Relaxed structures from a DFT study of La on Zr's site next to Si on Hf's site in HfZrO4 (Pc); polar orthorhombic phase, Hf and Zr in alternate (001) planes

They can include metastable forms, forms that only their symmetry keeps from distorting, and reference structures, such as a clean host or a free molecule. Many lattices were held, and may come from another functional. Learned potentials proposed many of the starting structures, and made any amorphous part.

A supercell with the defect (23 Hf, 1 La, 96 O, 1 Si and 23 Zr atoms, net moment 1 μB), relaxed in HSE06:
144
Lattice="-5.2731 -10.1022 5.0861 -5.25 5.0511 -10.1482 5.2808 -5.0511 -10.1641" pbc="T T T"
La 0.032 -1.367 -17.74
O -1.391 -4.869 -16.61
O -1.422 0.2 -16.406
O -0.808 -2.274 -15.722
Hf -2.423 -6.207 -15.275
Hf 0.221 -3.891 -15.181
Hf -2.45 -1.18 -15.173
O -3.803 -5.212 -13.979
O -1.181 -4.863 -14.005
O -1.176 0.18 -13.927
O -3.819 -0.213 -13.849
O -1.908 -7.194 -13.473
O -4.549 -7.869 -13.441
O -4.568 -2.853 -13.43
O 0.763 -2.89 -13.418
O -1.936 -2.156 -13.334
Zr -5.402 -6.221 -12.67
Zr -0.142 -6.222 -12.704
Zr 2.536 -3.892 -12.65
Zr -2.806 -3.848 -12.693
Zr -0.14 -1.214 -12.678
Zr -2.722 1.199 -12.725
Zr -2.743 -8.815 -12.614
O -1.408 -9.918 -11.403
O -4.041 -5.163 -11.408
O 1.221 -5.245 -11.401
O 3.876 -5.05 -11.434
O -1.406 -4.846 -11.424
O -1.461 0.118 -11.393
O -3.94 -10.138 -11.292
O -4.336 0.259 -11.21
O -2.869 2.381 -11.052
O -3.393 -7.789 -10.892
O -0.753 -7.27 -10.943
O -5.977 -7.227 -10.892
O 1.948 -2.892 -10.869
O -3.402 -2.748 -10.913
O -5.997 -2.216 -10.87
O -0.664 -2.225 -10.849
Hf -2.465 -11.262 -10.162
Hf 0.159 -8.924 -10.162
Hf -2.431 -6.195 -10.152
Hf -5.097 -8.895 -10.114
Hf 2.793 -6.271 -10.126
Hf -5.095 -3.858 -10.144
Hf 0.208 -3.897 -10.135
Hf -2.38 -1.237 -10.076
Si -5.23 1.19 -10.107
O -6.252 0.212 -9.164
O 4.015 -4.82 -8.956
O -1.195 -9.949 -8.893
O 1.442 -5.287 -8.874
O -3.826 -5.247 -8.897
O -6.466 -4.855 -8.892
O -1.176 -4.901 -8.891
O -1.139 0.15 -8.864
O -4.348 1.913 -8.899
O -3.825 -10.295 -8.831
O -3.665 -0.466 -8.717
O -1.92 -12.329 -8.392
O 0.649 -7.933 -8.365
O -7.113 -7.26 -8.444
O 3.269 -7.342 -8.439
O -1.931 -7.247 -8.378
O 0.765 -2.9 -8.358
O -1.814 -2.287 -8.367
O -7.158 -2.126 -8.351
O -4.544 -7.915 -8.328
O -4.56 -2.942 -8.314
Zr -5.406 -6.207 -7.653
Zr -5.345 -1.179 -7.654
Zr -2.753 1.104 -7.677
Zr -0.167 -11.3 -7.617
Zr -2.785 -8.916 -7.59
Zr 2.407 -8.9 -7.589
Zr -0.156 -6.249 -7.591
Zr -2.774 -3.899 -7.604
Zr 2.537 -3.904 -7.613
Zr -8.044 -3.819 -7.61
Zr -0.097 -1.239 -7.585
O -4.064 -10.303 -6.299
O 1.183 -10.287 -6.329
O -1.436 -9.958 -6.329
O -4.042 -5.252 -6.331
O -9.314 -5.235 -6.285
O 1.219 -5.242 -6.295
O -1.41 -4.883 -6.34
O -6.641 -4.822 -6.337
O -4.034 -0.15 -6.298
O -1.409 0.157 -6.328
O -3.49 2.312 -6.022
O -0.752 -12.364 -5.86
O -3.388 -7.907 -5.787
O 1.859 -7.89 -5.821
O -6.008 -7.269 -5.824
O -0.764 -7.283 -5.835
O -8.618 -2.823 -5.833
O -3.326 -2.848 -5.817
O 1.91 -2.84 -5.831
O -5.962 -2.168 -5.805
O -0.708 -2.213 -5.798
Hf -2.452 -11.305 -5.053
Hf -5.071 -8.964 -5.052
Hf -2.445 -6.228 -5.06
Hf 0.198 -3.875 -5.069
Hf -5.053 -3.837 -5.087
Hf -2.43 -1.183 -5.056
Hf 0.179 -13.969 -5.036
Hf 0.158 -8.917 -5.049
Hf -7.661 -6.049 -4.99
O -3.817 -10.29 -3.799
O -1.199 -9.939 -3.814
O -3.806 -5.221 -3.809
O -8.977 -5.05 -3.804
O -1.166 -4.876 -3.846
O -6.378 -4.842 -3.79
O -3.786 -0.173 -3.786
O -1.158 0.16 -3.803
O -1.918 -12.278 -3.267
O -4.561 -7.921 -3.294
O -1.904 -7.253 -3.307
O -7.209 -7.202 -3.261
O -4.553 -2.824 -3.315
O 0.781 -2.841 -3.326
O -1.878 -2.198 -3.285
Zr -2.781 -8.911 -2.541
Zr -5.425 -6.251 -2.511
Zr -0.194 -6.187 -2.469
Zr -2.804 -3.857 -2.544
Zr -0.108 -1.219 -2.54
O -1.655 -5.07 -1.422
O -1.43 -9.906 -1.257
O -4.05 -10.28 -1.245
O -4.147 -5.23 -1.232
O -3.393 -7.897 -0.76
O -3.395 -2.85 -0.758
O -6.046 -7.283 -0.724
O -0.641 -2.526 -0.722
Hf -2.463 -11.281 -0.011
Hf -5.103 -8.931 0.004
Hf -2.501 -6.242 -0.019
O -3.824 -10.275 1.29
O -3.808 -5.211 1.272
O -4.542 -7.895 1.766
